Crystal & Symmetry & Method & Remark & E_f [eV/atom] & lab value \\
\hline
rock-salt AlN & - & PET-OMat-S+D3(BJ) (machine-learned potential) & - & -1.45 & AlN (hexagonal, P63mc): formation enthalpy -318 kJ/mol (298 K) \\
lead tin selenide (PbSn4Se5) & I4/mmm, #139 & SevenNet-l3i5 (machine-learned potential) & - & -0.46 & - \\
PtNiGeSi & P4mm, #99 & r2SCAN+rVV10 & doubtful: it includes the strain energy of another functional's geometry & -0.34 & - \\
scandium yttrium nitride (Sc4Y3N7) & C2/m, #12 & r2SCAN+D3(BJ) & - & -2.12 & - \\
AuAg & R-3m & GGA-PBE & - & -0.05 & Ag0.5Au0.5 (alloy, Fm-3m): formation enthalpy -0.95 kcal/mol (solid solution) \\
Nb4C3N & Pm-3m, #221 & GGA-PBE & - & -0.72 & - \\
ReO3-type WO3 & - & r²SCAN & - & -2.27 & formation enthalpy -843 kJ/mol (ReO3 type) \\
anatase HfO2 & - & GGA-PBE & - & -3.58 & HfO2 (phase not stated): formation enthalpy -3.924 eV/atom (298 K) \\
SbHF2 & P4/mmm, #123 & GGA-PBE & - & -1.31 & - \\
ordered AlAs0.5Sb0.5 & P-4m2, #115 & vdW-DF-cx & - & -0.30 & - \\
Ca2PF & R-3m, #166 & PET-MAD-S 1.6 (machine-learned potential) & - & -2.23 & - \\
ordered YSc0.5Al0.5N2 & Pmm2, #25 & SCAN & doubtful: it includes the strain energy of another functional's geometry & -1.70 & - \\
ordered CuMnAs0.5Sb0.5 & P4mm, #99 & SevenNet-l3i5 (machine-learned potential) & not the ground state & 0.01 & - \\
gallium indium antimonide (GaIn2Sb3) & Cc, #9 & RPBE & doubtful: it includes the strain energy of another functional's geometry & -0.15 & - \\
TiSiC2 & P3m1, #156 & PET-OMat-S+D3(BJ) (machine-learned potential) & - & -0.15 & - \\
ordered In0.5Al0.5N & I41/amd, #141 & revPBE & doubtful: it includes the strain energy of another functional's geometry & -0.11 & - \\
Hf-Nb compound Hf3Nb2 & P3m1, #156 & GGA-PBEsol & - & 0.20 & - \\
Ge2SbGaTe5 & P3m1, #156 & r²SCAN & doubtful: it includes the strain energy of another functional's geometry & -0.09 & - \\
iron nickel boride (Fe2NiB3) & Cmcm, #63 & GGA-PBE & - & -0.34 & - \\
ordered Sn0.5Ge0.5Sb2Se4 & Cm, #8 & GGA-PBE & - & -0.22 & - \\
Re3SnC & Pm-3m & r²SCAN & - & 0.53 & - \\
Co-Ni-Pt compound Co2NiPt & I4/mmm, #139 & r2SCAN+rVV10 & doubtful: it includes the strain energy of another functional's geometry & -0.10 & - \\
LuYCu6 & R-3m & GGA-PBEsol & - & -0.15 & - \\
hafnium tantalum titanium silicide (HfTaTiSi6) & P2, #3 & PBE+rVV10L & doubtful: it includes the strain energy of another functional's geometry & -0.54 & - \\
ordered Ge0.5Si0.5O2 & P312, #149 & MACE-MPA-0+D3(BJ) (machine-learned potential) & - & -2.37 & - \\
rhenium telluride (ReTe2) & P-3m1, #164 & rev-vdW-DF2 & - & 0.32 & - \\
WVO4 & Pmn21 & BLYP & doubtful: it includes the strain energy of another functional's geometry & -2.26 & - \\
ordered InTe0.5Se0.25S0.25 & P3m1, #156 & PBE+D3 & - & -0.42 & - \\
niobium chromium nitride (Nb3Cr2N5) & C2/m, #12 & r²SCAN & doubtful: it includes the strain energy of another functional's geometry & -0.98 & - \\
HfSnNO & R3m, #160 & LAK & doubtful: it includes the strain energy of another functional's geometry & -1.66 & - \\
Ir-Ag-Cu-In compound IrAgCuIn & Pmmm, #47 & vdW-DF-cx & - & 0.07 & - \\
lead magnesium zirconium oxide (PbMgZr2O6) & R3m, #160 & GGA-PBEsol & - & -2.72 & - \\